According to DFT-PBE, Cd5SSe2Te2 (space group R3m) (-1.5% biaxial strain in the (0001) plane) has a unit cell dimension a of 4.399 Å, a length of lattice vector c of 55.42 Å, a calculated density of 5.403 g/cm^3, an average distance from each atom to its closest neighbor of 2.675 Å, a minimum first-shell coordination distance d_min of Se of 2.668 Å and a longest Se bond length in the first coordination shell of 2.693 Å. At the DFT-PBE level, In3N2As (space group P3m1) shows a unit cell dimension a of 3.776 Å, a length of lattice vector c of 9.694 Å, a calculated density of 6.206 g/cm^3 and an average distance from each atom to its closest neighbor of 2.264 Å. According to DFT-PBE, Na3CuI4 (space group R-3m) has a unit cell dimension a of 4.429 Å, a length of lattice vector c of 44.45 Å, a calculated density of 4.224 g/cm^3 and an average distance from each atom to its closest neighbor of 3.123 Å. At the DFT-PBEsol level, rock-salt hafnium(III) nitride (space group Fm-3m) (at 2 GPa) shows a unit cell dimension a of 4.487 Å, a calculated density of 14.15 g/cm^3, an average distance from each atom to its closest neighbor of 2.243 Å, a minimum first-shell coordination distance d_min of Hf of 2.243 Å, a longest Hf bond length in the first coordination shell of 2.243 Å and a relative volume variation of -0.676 %. In experiments on HfN (Fm-3m) at ambient pressure, the density is 14 g/cm³ (theoretical density). In experiments on HfN (cubic, Fm-3m) at ambient pressure, a = 4.51 Å (combustion-synthesized powder). According to PBE+U, Ba2YMn4O8 (space group Cmmm) has a unit cell dimension a of 4.103 Å, a lattice parameter b of 27.71 Å and a length of lattice vector c of 3.959 Å. At the DFT-PBEsol level, TaNiAl2 (space group I4/mmm) (at 6 GPa) shows a unit cell dimension a of 3.809 Å, a length of lattice vector c of 7.698 Å, a calculated density of 8.731 g/cm^3, an average distance from each atom to its closest neighbor of 2.693 Å, a minimum first-shell coordination distance d_min of Ni of 2.693 Å and a longest Ni bond length in the first coordination shell of 2.708 Å. According to DFT-PBEsol, Nb2O5 (diniobium pentoxide) (space group Pmmn) (-1% uniaxial strain along [001]) has a unit cell dimension a of 3.823 Å, a lattice parameter b of 12.92 Å, a length of lattice vector c of 3.913 Å, a calculated density of 4.567 g/cm^3, an average distance from each atom to its closest neighbor of 1.864 Å and a minimum first-shell coordination distance d_min of Nb of 1.793 Å. Experiment gives unstrained Nb2O5 (phase not stated) a density of 4.55 g/cm³. At the DFT-PBEsol level, Al5B2P7 (space group Imm2) (-1.5% biaxial strain in the (001) plane) shows a unit cell dimension a of 3.577 Å, a lattice parameter b of 25.34 Å, a length of lattice vector c of 5.341 Å, a calculated density of 2.561 g/cm^3, an average distance from each atom to its closest neighbor of 2.166 Å and a minimum first-shell coordination distance d_min of B of 1.981 Å. According to PBE+D3(BJ), In2SeS (space group P-6m2) (P-6m2 order with 33% unlike pairs) has a unit cell dimension a of 3.957 Å, a length of lattice vector c of 16.48 Å, a calculated density of 5.064 g/cm^3 and an average distance from each atom to its closest neighbor of 2.597 Å. At the DFT-PBE level, Ni3Ag3Sn2 (space group Pm) (+1.2% biaxial strain in the (001) plane) shows a unit cell dimension a of 5.432 Å, a lattice parameter b of 4.449 Å, a length of lattice vector c of 5.477 Å, a calculated density of 9.264 g/cm^3, an average distance from each atom to its closest neighbor of 2.632 Å and a minimum first-shell coordination distance d_min of Ni of 2.549 Å. At the DFT-PBEsol level, In4Ag3Au (space group P3m1) (+1.6% uniaxial strain along [0001]) shows a unit cell dimension a of 3.190 Å, a length of lattice vector c of 18.41 Å, a calculated density of 10.03 g/cm^3, an average distance from each atom to its closest neighbor of 2.890 Å, a minimum first-shell coordination distance d_min of In of 2.881 Å and a longest In bond length in the first coordination shell of 3.277 Å. According to DFT-PBEsol, Nb5TaAs2P4 (space group Imm2) (-1% uniaxial strain along [001]) has a unit cell dimension a of 3.346 Å, a lattice parameter b of 3.382 Å, a length of lattice vector c of 33.90 Å, a calculated density of 7.959 g/cm^3, an average distance from each atom to its closest neighbor of 2.527 Å and a minimum first-shell coordination distance d_min of Ta of 2.518 Å.